Within r2SCAN+rVV10, the reaction Ti-O + CH3OH → Ti-OCH3 + H-O of one molecule with one Ti-O bond in TiO2 glass (in the reaction product formed at one typical 1.96 Å bond, where the attacked Ti had 6 O ligands and the departing O bound 3 Ti at 99° and 102° to that bond) (remark: a learned potential made the glass; other bonds change too; the attacked bond doesn't fully break) is found to have a Bader atomic charge Q of the attacked titanium centre of 2.33 e, a net Bader charge on the departing O of -1.31 e, a Bader effective charge of the O atom originating from the molecule of -1.19 e and a Bader charge on the transferred H atom of 0.67 e.